DFT results

When a two-dimensional structure of Sb₂Se₂SnTe₂ (uniaxial strain of +3.2% parallel to the shortest primitive vector, no Poisson relaxation) is calculated with r2SCAN, the E_strain is 5.641 meV atom⁻¹ and the uniaxial membrane stress (negative in compression) is 2.613 N/m. When a sheet of VMoTe4 (on the lattice of WMoTe4) is calculated with BLYP, the calculated bandgap energy is 0.0 eV.